formula, symmetry, theory, volume per atom [A^3/atom]
STe₄Zn₅, I4̄, r²SCAN, 27